Simulation summary

Task: estimate the BEEF-vdW on rescaled rev-vdW-DF2 geometries result for interstitial hydrogen just below the molybdenum (100) surface (12 H* per cell, areal density 15.1 nm⁻², weakest-binding one moved to its minimum-energy site 2.15–4.3 Å under the surface, other H* staying adsorbed) (remark: the same calculation in rev-vdW-DF2 missed its lab check on pure metals).
Answer: E − E(H on surface) 1.10 eV